{"compound": "Ta5N6", "space_group": "P63/mcm", "system": "interstitial C, C takes a site of N and pushes that atom out, under 1 bar each of CH4 and H2, if no compound forms", "method": "PBEsol on rescaled r2SCAN geometries", "remark": "not checked against measurements; the real crystal is probably full of vacancies, unlike this ideal one", "log10 of the solubility in C atoms per host atom (100 °C)": -60.8, "log10 of the solubility in C atoms per host atom (400 °C)": -31.6, "log10 of the solubility in C atoms per host atom (800 °C)": -17.8}